First-principles data

With MACE-MPA-0 (machine-learned potential), we obtain for the (101) surface of scheelite-type hafnium germanate (8.8-Å-thick slab) a surface formation energy of 1.4 J/m².
Calculations on the (100) surface of Ag5CaMg (I-4m2, #119) (10.6-Å-thick slab) with r2SCAN yield a surface formation energy of 1.0 J/m².
Calculations on the (11-20) surface of BeS5Zn4 (R3m, #160) (5.6-Å-thick slab) with HSE06 yield a surface formation energy of 0.5 J/m².
With LDA, we obtain for the (11-20) surface of BaGaNiPd (R3m, #160) (8.6-Å-thick slab) (remark: doubtful: it includes the strain energy of another functional's geometry) a surface formation energy of 1.2 J/m².